DFT results

a regular Si-O bond near the interface of amorphous SiO2 on amorphous InGaZnO4 (model 2), 2.1 Å into the amorphous SiO2 from interface 1, total charge 0, reaction: Si-O + H2O → Si-OH + H-O | RPBE (remark: one path at one site in one model; may include a change elsewhere in the stack; not checked against measurements) | E$_{IS}$ − E(site⁰) − E(H$_{2}$O, gas): 0.60 eV | transition-state energy relative to the isolated neutral site and gas-phase H$_{2}$O: 2.07 eV | formation energy of the final state from the neutral site and gas-phase H$_{2}$O: 1.05 eV